TiZrHf₂O₈ (space group Cm), uniaxial strain ∥ [001]: +1.5% / PBE / effective mass of electrons: 1.02 m₀
Na₆Cl₅Br (space group Cmmm), -0.5% equibiaxial strain in (010) / rev-vdW-DF2 / effective mass of electrons: 0.38 m₀